WC run on B4N2AsP in P1, +2% uniaxial strain along [001] finished: average DOS within approximately ±0.2 eV of the Fermi level = 0.154 states/eV per atom
DFT-PBE run on LiAu2Sb2 in I4/mmm, at 1.5 GPa finished: average DOS within approximately ±0.2 eV of the Fermi level = 0.310 states/eV per atom
LAK run on K2CuMnF6 in Fm-3m finished: average DOS within approximately ±0.2 eV of the Fermi level = 0.208 states/eV per atom, electron spin polarization in an energy window around EF = 100 %, largest on-site spin moment = 4.285 μ_B
DFT-PBEsol run on WIrCoAl in P4mm, keeping the TiIrCoAl lattice finished: average DOS within approximately ±0.2 eV of the Fermi level = 0.949 states/eV per atom, electron spin polarization in an energy window around EF = -14.40 %, largest on-site spin moment = 1.092 μ_B, directionally averaged bare plasma frequency = 4.058 eV, ħω_p,ab = 4.675 eV, directionally averaged resistivity–mean free path product = 9.452 10⁻¹⁶ Ω m²